Calculated properties

formula & space group & system & theory & remark & calculated energy gap [eV] & experimental value \\
\hline
Ni$_3$Fe$_7$ & - & (100)-oriented film, about 13 Å thick ({110} on the underlying cubic axes), with Ru for the outermost Fe & HSE06 hybrid DFT & - & 0.0 & - \\
MgRhSi2 & Cmcm & - & HSE06 hybrid DFT & - & 0.0 & - \\
Sr2CuSi2O7 & P-421m & - & r2SCAN0 & - & 5.4 & - \\
ZnMg$_3$Se$_3$Te & Pm, #6 & - & r2SCAN meta-GGA & - & 2.6 & - \\
Si2C & I-4m2 & - & MS0 & - & 0.0 & - \\
Zn$_3$Mg$_6$Sr$_2$ (10$\bar{1}$0) surface & P$\bar{6}$2m, #189 & 22.1 Å film & r2SCAN+D3(BJ)-ATM & - & 0.0 & - \\
Ni$_2$CoW (100) surface & I4/mmm, #139 & 7.0 Å film & HSE06 hybrid DFT & - & 0.0 & - \\
Cu$_4$Mg$_2$Ca (100) surface & I4/mmm, #139 & 9.9 Å film & HSE06 hybrid DFT & - & 0.0 & - \\
ordered Hf$_{0.5}$Ti$_{1.5}$P (100) surface & I4mm, #107 & 7.2 Å film & r2SCAN+SOC & - & 0.0 & - \\
CaRhGeSi2 & I4mm & (100) surface, 6.2 Å film & r2SCAN meta-GGA & - & 0.0 & - \\
GaIn$_4$As$_4$Sb & I$\bar{4}$m2, #119 & - & HSE06 hybrid DFT & - & 0.2 & - \\
Ni2CuSb & - & (110) film, about 10 Å thick, with Au for the outermost Cu & HSE06 hybrid DFT & - & 0.0 & - \\
MgBe2S3 & Cc & - & DFT (PBEsol) & - & 2.9 & - \\
Sn$_4$AuPt$_2$ (10$\bar{1}$1) surface & R$\bar{3}$m, #166 & 11.3 Å film & HSE06 hybrid DFT & - & 0.0 & - \\
AlHf$_2$B$_6$ (10$\bar{1}$0) surface & P6/mmm, #191 & 13.9 Å film & HSE06 hybrid DFT & - & 0.0 & - \\
HgAs$_2$ (10$\bar{1}$1) surface & P$\bar{3}$m1, #164 & 11.1 Å film & HSE06 hybrid DFT & - & 0.0 & - \\
RhPd3As8 & R-3 & (0001) surface, 10.4 Å film & HSE06 hybrid DFT & - & 0.0 & - \\
Ru$_3$VGe$_2$ & P4/mmm, #123 & - & HSE06 hybrid DFT & - & 0.0 & - \\
SiN & Pnnm, #58 & - & HSE06 hybrid DFT & - & 2.7 & - \\
Cr$_2$O$_3$ (010) surface & Immm, #71 & 3.9 Å film & r2SCAN meta-GGA & not the ground state & 1.1 & bulk Cr2O3 (eskolaite, R-3c): band gap = 3.5 eV \\
Ra2PdO3 & Immm & - & r2SCAN+SOC & doubtful: the gap is so narrow that the bands may be crossed or inverted & 0.1 & - \\
Ba$_2$CdAsBi (110) surface & Cmc2$_1$, #36 & 9.1 Å film & HSE06 hybrid DFT & - & 1.0 & - \\
CuMg$_5$ & P$\bar{6}$2m, #189 & - & DFT (PBEsol) & - & 0.0 & - \\
SnZr$_4$C$_2$Sb & Amm2, #38 & - & vdW-DF2 & - & 0.0 & - \\